We ran phonons alone in r²SCAN, at 300 K on Ni2ZnGe2 (P-3m1) and found that its mean free path of conduction electrons at room temperature with the r2SCAN meta-GGA is 15.6 nm. We ran phonons alone in r²SCAN, at 300 K on HfZr2N (Cmc21) and found that its mean free path of conduction electrons at room temperature with the r2SCAN meta-GGA is 3.9 nm. When orthorhombic NiGe (Pnma) is calculated with phonons alone in r²SCAN, at 300 K, the mean free path of conduction electrons at room temperature with the r2SCAN meta-GGA is 12.9 nm. We ran phonons alone in r²SCAN, at 300 K on Pr2MgSi2 (P4/mbm) and found that its mean free path of conduction electrons at room temperature with the r2SCAN meta-GGA is 6.5 nm. When RuIr2 (Immm) is calculated with phonons alone in r²SCAN, at 300 K, the mean free path of conduction electrons at room temperature with the r2SCAN meta-GGA is 6.9 nm. We ran phonons alone in r²SCAN, at 300 K on TiVN (P4/nmm) and found that its mean free path of conduction electrons at room temperature with the r2SCAN meta-GGA is 8.0 nm. We ran phonons alone in r²SCAN, at 300 K on Ca2Pd4Al3 (Cmce) and found that its mean free path of conduction electrons at room temperature with the r2SCAN meta-GGA is 7.2 nm.